First-principles data

With r2SCAN+U, we obtain for Cr2Ag5F12 in C2/m a theoretical E_gap of 0.6 eV.